Calculated properties

According to DFT-HSE06, spinel Ge2N4Sn (remark: doubtful: it includes the strain energy of another functional's geometry) has a Ge3N4–Sn3N4 mixing energy (Fd-3m endmembers as reference) of 35.24 meV per atom.